low-density a-InGaZnO4 model with ρ = 5.53 g·cm⁻³, O atom (neighbours Ga at 1.91 Å (which has 4 O), Zn at 1.98 Å (4 O), Zn at 2.12 Å (4 O), Zn at 2.13 Å (5 O); 2.46 Å from the defect) at an O vacancy (charge +2; the missing O was bonded to 1 In, 1 Ga and 2 Zn; nearest metals Zn at 1.5 Å, Ga at 2.3 Å, In at 2.4 Å, Ga at 3.2 Å and Zn at 3.3 Å), 1 eV broadening, energies calibrated against the measured ZnO peak | r²SCAN with a full core hole (remark: not checked against measurements; a learned potential made the glass) | O K-edge XAS peak cross-section (1st of 3 peaks) 1.23 Mb | O K-edge absorption cross section at the 2nd of 3 peaks 1.06 Mb | O K-edge absorption cross section at the 3rd of 3 peaks 0.43 Mb
non-crystalline In-Zn oxide of metal composition In:Zn = 1:1, In atom (neighbours O at 2.07, 2.15, 2.22 and 2.23 Å; nearest metal Zn at 3.12 Å; 2.8 Å from the defect) with the most spin in its sphere at an O vacancy holding one H (charge 0; as H on metal; the missing O was bonded to 3 In; nearest metals In at 2.0 Å, In at 2.3 Å, Zn at 2.8 Å, In at 2.8 Å and Zn at 3.2 Å) | r2SCAN (remark: a learned potential made the glass; it may ionize in a larger cell; this form is never the stable one in HSE06) | local s spin magnetization inside the PAW sphere 0.092 electrons | p-projected spin density integrated over the atomic PAW sphere 0.056 electrons | on-site d spin population (PAW sphere) 0.012 electrons
bilayer of GaSe-type GaInSe2 (Se-Ga-In-Se from the bottom) on SnSe2 in AbC CaaC stacking, site letters run upward, cations lowercase and anions uppercase, layers constrained to equal in-plane lattice constants | HSE06-D3(BJ) on r²SCAN+rVV10 geometries (remark: not checked against measurements) | potential step (top vacuum minus bottom vacuum) -256.3 mV
the (11-22)[1-100] symmetric tilt grain boundary in hcp Ru, pulled along its normal at 0 K with the lateral lattice held, 44-site bicrystal 4.7 Å across at its narrowest with boundaries 13 Å apart, 450 eV cutoff | PBEsol (remark: not checked against measurements; usually a few % past an instability) | σ_ideal (peak normal tensile stress) 40.5 GPa
Y_1 on W(100) | transition-state theory on r²SCAN+rVV10 (remark: this method missed its lab check on barriers; the program warned about an electronic state; the slab's magnetism may be an artefact) | adatom hop rate per path along the second-easiest diffusion direction at 25 °C 4.7e-06 s⁻¹ | adatom hop rate per path along the second-easiest diffusion direction at 100 °C 0.018 s⁻¹ | adatom hop rate per path along the second-easiest diffusion direction at 250 °C 210 s⁻¹ | adatom hop rate per path along the second-easiest diffusion direction at 400 °C 38000 s⁻¹
Co_Sc at the Σ11 (113)[1-10] STGB in L1₂ Al3Sc, solute coverage 0.9 atoms/nm² | LDA + Landauer transport (remark: the same calculation in r2SCAN missed its lab check on pure metals' clean boundaries; the functionals differ widely on the added resistance; what a magnetic solute adds depends strongly on the functional; the functionals differ on the solute's moment; may not be converged; its magnetic state is unsure) | specific resistance of the spin-up channel 3.43 fΩ m² | RA_↓ 3.43 fΩ m²
amorphous SiO2 with 4.1 OH per nm², Si atom (in F2Si; bonded to 2 F, and to 2 O of the surface) of the adsorbed product of the step O-H* + O-SiF3* → (O)2SiF2* + HF (earlier: SiF4 binds at O-H and loses F as HF), coverage 0.69 per nm² | HSE06 ΔSCF on r²SCAN+rVV10 geometries (remark: its lab check passed, but had no case like this; one small patch, and a learned potential made the glass; the surface is metastable, as it has a lower form; the product may have lower forms) | E_B(Si 2p3/2) (adsorbate-free surface E_vac = 0, calibrated to one experimental line) 110.15 eV | Si 2p3/2 BE shift from the substrate signal 1.24 eV
interstitial H near the interface of SiO2 on Si0.5Ge0.5(001) strained to Si, 0.4 Å into the amorphous SiO2 from interface 2, bonded to 1 Si at charge +1, bonded to 1 Si at charge -1 | HISS (remark: one site in one model; includes a wider rearrangement of the stack; its rebonding leaves an atom further out short of a bond; its depth differs with its charge; the same calculation in HSE06 missed its lab check) | effective correlation energy U_eff at charge state 0 0.17 eV
the gas-phase protolysis SnCl4 + HBr → SnBrCl3 + HCl | transition-state theory with Eckart tunneling on PW6B95-D3(BJ)//ωB97X-D3(BJ) (remark: the same calculation in ωB97M-V missed its lab check on rates) | log₁₀[k_∞(100 °C)/(cm³ molec⁻¹ s⁻¹)] -22.2 | log₁₀[k_∞(200 °C)/(cm³ molec⁻¹ s⁻¹)] -20.2 | log₁₀[k_∞(300 °C)/(cm³ molec⁻¹ s⁻¹)] -18.9 | log₁₀[k_∞(400 °C)/(cm³ molec⁻¹ s⁻¹)] -17.9
RuSi (Pm-3m), V_Ru–Ar complex, 8 Si and 6 Ru around the argon atom | r2SCAN | Bader charge on Ar -0.28 e | V_Bader(Ar) 13.5 Å3
rutile TiO2 (P42/mnm), Pt on Ti's site, net spin 1 μB at charge +1 and 0 μB at charge 0 | HSE06 (remark: depends on the cell's size; such barriers missed their lab check, and real ones can be far lower) | classical activation energy for electron capture at charge +1, from the CC diagram 1.04 eV | Marcus barrier height for electron trapping at the defect with charge +1 1.14 eV
hexagonal La2O3 (P-3m1), Al on La's site next to N on O's site, charge +2, spin 1/2, on the O site with 4 La at a mean 2.39 Å, about C1 symmetry, nucleus: O with 5 La at 2.42 to 2.98 Å, 3.14 Å from the atom with the most spin | HSE06 | ¹⁷O A_iso -5.95 MHz | anisotropic ¹⁷O hyperfine coupling constant b (A∥ = a + 2b) -3.67 MHz | quadrupolar coupling constant χ of oxygen-17 1.04 MHz | quadrupolar asymmetry parameter η_Q 0.22 | net unpaired spin inside the atomic Voronoi polyhedron 0.022 electrons | integrated s spin density inside the atomic PAW sphere 0.001 electrons
amorphous indium gallium zinc oxide with an atomic ratio of In:Ga:Zn = 1:3:2, Ga atom (bonded to 4 O; 3.71 Å from the defect) at an O vacancy (charge 0; the missing O was bonded to 2 Ga and 1 Zn; nearest metals Ga at 1.5 Å, Ga at 1.6 Å, Zn at 1.9 Å, Ga at 3.5 Å and Zn at 3.5 Å) | r2SCAN (remark: not checked against measurements; a learned potential made the glass; with the core hole its sign may differ) | initial-state contribution to the Ga 1s binding energy shift from the average over Ga atoms in the defect-free film 0.20 eV | initial-state contribution to the Ga 1s binding energy shift, referenced to the same atom with no defect present -0.02 eV
bare β-Ga2O3 (010) surface, F atom (in F5W; bonded to W; F-W 1.86 Å) of reacted WF6 (split into F5W (on Ga and O) and F (on Ga)), at a coverage of 0.73/nm² | r²SCAN ΔSCF on r²SCAN+rVV10 geometries (remark: not checked against measurements; the surface is metastable, as it has a lower form; other products may be lower; less sure, as electrons probably drifted into a level that the hole pulls down) | F 1s binding energy shift relative to F bonded to W in gas-phase WF6 -2.74 eV | F 1s core-level shift minus its initial-state part, relative to F bonded to W in gas-phase WF6 -1.38 eV
H_1 on Rh(100) | RPBE (remark: the same calculation in r2SCAN+rVV10 missed its lab check on barriers) | lowest-barrier direction's hop activation energy 0.060 eV
amorphous indium gallium zinc oxide with an atomic ratio of In:Ga:Zn = 1:2:1, Ga atom (bonded to 4 O; 3.52 Å from the defect) at an O vacancy (charge +2; the missing O was bonded to 1 In and 2 Ga; nearest metals Ga at 2.1 Å, Ga at 2.3 Å, In at 3.2 Å, In at 3.4 Å and Ga at 3.5 Å) | HSE06 on r²SCAN geometries (remark: such values missed their lab check; a learned potential made the glass; the structure isn't a minimum in HSE06; includes a lasting rearrangement of the glass) | NQCC C_Q for Ga-71 26.4 MHz
fluorinated α-Al2O3(0001), with 15.3 F per nm², reaction Al* + 3 F* + 2 CF3COOH(g) → Al vacancy + AlF(CF3COO)2(g) + 2 HF(g) at a top Al atom (originally bonded to 3 O and 3 F), 1.37 nm² cell | ωB97M-V//r²SCAN+rVV10 (remark: r2SCAN+rVV10 missed its lab check on which materials etch) | ΔE_overall per atom removed 4.61 eV
a 5-atom Ag cluster on Mo(110), with half a layer of O in threefold hollows (2×1), lowest form found, unreacted with the surface | PBEsol (remark: the same calculation in r2SCAN+rVV10 missed its lab check; a larger cell may hold a lower, longer shape; rests on an intact structure that is metastable against reacting with the surface) | binding energy relative to separate adsorbed clusters of 3 and 2 atoms (positive if bound) -0.65 eV
O vacancy near the SiO2/4H-SiC interface on the polar basal-plane faces, 5.2 Å into the amorphous SiO2 from interface 1, the Si face, (0001), of 4H-SiC against SiO2, total charge 0, reaction: Si-Si + NH3 → Si-NH2 + H-Si | r2SCAN (remark: one path at one site in one model; an end point may not be fully relaxed; more than one step, with one saddle converged; not checked against measurements) | transition-state energy relative to the isolated neutral site and gas-phase NH3 0.86 eV
4H-SiC, substitutional boron on the silicon site complexed with substitutional magnesium on the silicon site, ground-state structure at each charge state q | DD-r²SCAN (remark: not checked against measurements) | lowest diagonal component of the elastic dipole tensor in its principal axes, for charge state -2 and a Fermi level at the valence band edge (positive if it swells the crystal) -2.0 eV | elastic dipole P_mid (intermediate eigenvalue, positive for outward expansion of the crystal), charge -2, E_F = VBM 0.5 eV | highest elastic dipole principal value for the defect with charge -2, Fermi level at the top of the valence band (expansion positive) 8.5 eV
RuO2 (P42/mnm), V_Ru–He complex, He adjacent to 6 O | r2SCAN (remark: run without spin, though r2SCAN would give the crystal moments) | He vibrational energy ħω (lowest of three modes, frozen host lattice) 36 meV | He LVM energy (middle of 3 modes, fixed host) 51 meV | highest He vibrational frequency ħω in the rigid-lattice approximation 66 meV
gas-phase dissociative electron attachment e⁻ + P(NH2)(OtBu)2 → P(OtBu)2 + NH2⁻ | PBE0-D3(BJ)//ωB97X-D3(BJ) (remark: not checked against measurements) | thermochemical onset at 0 K 2.92 eV
fluorite CaF2, substitutional oxygen on the fluorine site complexed with a vacancy on the fluorine sublattice, ground-state structure at each charge state q | r2SCAN (remark: not checked against measurements) | transition level ε(+/0) measured from the VBM 2.56 eV | ∂(ε(+1/0) − E_VBM)/∂P -11 meV/GPa | pressure coefficient of E_C − ε(+1/0) 78 meV/GPa
neutral aqueous hydrolysis of Si(OH)F2–OSiH3 (a cluster mimicking SiO2) at the Si–O bond, no additional explicit waters, 1 M etchant, associative pathway | PBE0-D3(BJ)/SMD//B3LYP-D4 (remark: this method missed its lab check) | maximum Gibbs energy rise from the reactants or any minimum to a later transition state at 25 °C 117.9 kJ mol⁻¹ | lg(k/s⁻¹) per bond from Eyring theory in pure H2O at 25 °C -7.9
NbCl5 + PH3 → Nb(PH2)Cl4 + HCl (gas-phase protonolysis) | transition-state theory with Eckart tunneling on ωB97M-V//ωB97X-D3(BJ) (remark: this method missed its lab check on rates) | log10 of the fraction of collisions leading to reaction at 100 °C (high-pressure limit) -16.3 | log10 of the fraction of collisions leading to reaction at 200 °C (high-pressure limit) -13.7 | log10 of the fraction of collisions leading to reaction at 300 °C (high-pressure limit) -12.0 | log10 of the fraction of collisions leading to reaction at 400 °C (high-pressure limit) -10.8
the reactant complex of the gas-phase protolysis MoO2(CH3O)Cl + CH3OH → MoO2(CH3O)2 + HCl, singlet | ωB97X-D3(BJ) | S_rel (298 K, 1 bar, separated reactants as zero) -173.5 J/(mol K) | sum of Hirshfeld atomic charges Σq over the fragment from reactant 1 -0.20 e
gaseous Mo(CO)3(NH3), name: amminetricarbonylmolybdenum | CCSD(T)//ωB97X-D3(BJ) (remark: not checked against measurements) | vertical ionisation energy (VIE) 7.54 eV | adiabatic ionization energy (AIE) 7.27 eV | vertical electron affinity (VEA) 0.69 eV | adiabatic electron affinity (EA_a) 0.83 eV | anion vertical detachment energy 0.86 eV
VC (Fm-3m), F trapped at a vacancy of C, F next to 6 V and 12 C | r²SCAN+rVV10 on rescaled r²SCAN geometries (remark: not checked against measurements; run without spin, though r2SCAN would give the crystal moments) | interstitial F–vacancy binding energy without zero-point correction (positive = attractive) 2.82 eV | E_b(F–vacancy) for interstitial F (positive = bound, incl. r²SCAN ZPE) 2.83 eV
H2* → 2 H* on N-precovered Ir(111) (5.8 N/nm²), supercell area of 1.03 nm² | optB88-vdW//rev-vdW-DF2 (remark: the same calculation in rev-vdW-DF2 missed its lab check on clean surfaces' barriers; the saddle is mainly another motion than the bond's breaking) | reverse activation barrier from the separately adsorbed products 0.78 eV | apparent activation barrier, referenced to the gas-phase reactant -0.04 eV
rupture of the Si–N linkage of the Si(OH)2-NH moiety in a ring-shaped silicon nitride model cluster, Si(OH)2NH(SiH2NH), by HF in water, with 3 extra water molecules treated explicitly, 1 mol L⁻¹ etchant, direct pathway involving no adduct | DLPNO-CCSD(T)/CBS//B3LYP-D4 plus ωB97M-V/SMD solvation (remark: this method missed its lab check; the change with temperature is unreliable; ωB97M-V's Si-N barriers are far below those from measured etch rates) | base-10 logarithm of the per-bond Eyring rate in s⁻¹ at 80 °C and an etchant concentration of 1 mol L⁻¹ 7.2
In2O3 in the amorphous phase, O atom (bonded to 3 In; 2.72 Å from the defect) at interstitial H (charge +1; as a hydroxyl; nearest metals In at 2.6 Å, In at 2.7 Å, In at 2.8 Å, In at 2.9 Å and In at 2.9 Å) | r2SCAN (remark: such values missed their lab check; a learned potential made the glass) | NQCC C_Q for ¹⁷O 5.03 MHz | η_Q 0.52
bond scission in CH2N* forming HCN* + H* on Al-terminated θ-CuAl2(001) after preadsorption of 8.2 N atoms nm⁻², supercell area of 1.46 nm² | harmonic transition-state theory on rev-vdW-DF2 (remark: this method missed its lab check on clean surfaces' barriers; the surface itself rearranges; the layer rearranges into a higher form than its reference, and a lower one may exist; the layer has a lower arrangement that the search missed; the search may have missed a lower arrangement of the layer; may include a further rebuilding of the surface) | log10 of the forward rate coefficient in s⁻¹ at 200 °C 3.3 | log10 of the forward rate coefficient in s⁻¹ at 300 °C 5.0 | log10 of the forward rate coefficient in s⁻¹ at 400 °C 6.2